Simulation summary

Within r2SCAN-D4//ωB97X-D3(BJ), gaseous ZnEtF (name: ethylfluorozinc) (remark: not checked against measurements; the ion is at best metastable; a dipole-bound anion wouldn't show in this basis) is found to have an adiabatic electron affinity of 0.07 eV.

gaseous SiH3CH2SiH2 was studied in ωB97M-V//ωB97X-D3(BJ) (remark: not checked against measurements), where its adiabatic electron affinity equals 1.50 eV.

Within B2GP-PLYP-D3(BJ)//ωB97X-D3(BJ), gaseous ZnEt2(NH3) (name: amminediethylzinc) (remark: not checked against measurements; more diffuse functions might bind the anion more; the ion is at best metastable; a dipole-bound anion wouldn't show in this basis) is found to have an adiabatic electron affinity (the anion is in loosely held pieces) of -0.59 eV.

Within ωB97M-V//ωB97X-D3(BJ), gaseous SiF3(OSiH3) (name: trifluoro(siloxy)silane) (remark: not checked against measurements; the ion is at best metastable) is found to have an adiabatic electron affinity of -0.54 eV and an anion vertical detachment energy of 2.01 eV.

gaseous Mo(OH)4 (name: tetrahydroxomolybdenum) was studied in B2GP-PLYP-D3(BJ)//ωB97X-D3(BJ) (remark: not checked against measurements; a ground state's spin is unsure), where its adiabatic electron affinity equals 0.77 eV and its anion vertical detachment energy equals 2.08 eV.

Within ωB97M-V//ωB97X-D3(BJ), gaseous InF2(thf) (name: difluoro(tetrahydrofuran)indium) (remark: not checked against measurements) is found to have an adiabatic electron affinity (the anion is in loosely held pieces) of 2.65 eV.

Within CCSD(T)//ωB97X-D3(BJ), gaseous TaS (name: tantalum monosulfide) (remark: not checked against measurements; includes a large, rough spin-orbit shift; a ground state's spin is unsure) is found to have an adiabatic electron affinity of 1.21 eV.

gaseous MoOBr (name: bromooxomolybdenum) was studied in B2GP-PLYP-D3(BJ)//ωB97X-D3(BJ) (remark: not checked against measurements; a ground state's spin is unsure), where its adiabatic electron affinity equals 1.49 eV and its anion vertical detachment energy equals 1.51 eV.

Within r2SCAN-D4//ωB97X-D3(BJ), gaseous W(CO)2(NO) (name: dicarbonyl(nitrosyl)tungsten) (remark: not checked against measurements; a ground state's spin is unsure) is found to have an adiabatic electron affinity of 1.96 eV and an anion vertical detachment energy of 2.25 eV.

Within ωB97M-V//ωB97X-D3(BJ), gaseous CF3CFC(O)CF2CF3 (remark: not checked against measurements) is found to have an adiabatic electron affinity of 3.32 eV.

Within CCSD(T)//ωB97X-D3(BJ), gaseous SiEt2 (name: diethylsilicon) is found to have an adiabatic electron affinity of 0.56 eV.

Within ωB97M-V//ωB97X-D3(BJ), gaseous GeCl2(OSiMe3) (name: dichloro(trimethylsiloxo)germanium) (remark: not checked against measurements) is found to have an adiabatic electron affinity of 3.66 eV.

Within CCSD(T)//ωB97X-D3(BJ), gaseous AlH2(nPr) (name: dihydrido(propyl)aluminium) (remark: not checked against measurements) is found to have an adiabatic electron affinity of 0.27 eV and an anion vertical detachment energy of 0.90 eV.

Within ωB97M-V//ωB97X-D3(BJ), gaseous ZrFCl (name: chlorofluorozirconium) (remark: not checked against measurements; a ground state's spin is unsure) is found to have an adiabatic electron affinity of 1.35 eV and an anion vertical detachment energy of 1.45 eV.

gaseous Si(SiMe3)F3 (name: trifluoro(trimethylsilyl)silane) was studied in ωB97M-V//ωB97X-D3(BJ) (remark: not checked against measurements; the ion is at best metastable; a dipole-bound anion wouldn't show in this basis), where its adiabatic electron affinity equals -0.48 eV.

gaseous AsH2(SiH3) (name: (silyl)arsine) was studied in B2GP-PLYP-D3(BJ)//ωB97X-D3(BJ) (remark: not checked against measurements; the ion is at best metastable), where its adiabatic electron affinity equals -0.50 eV and its anion vertical detachment energy equals 0.71 eV.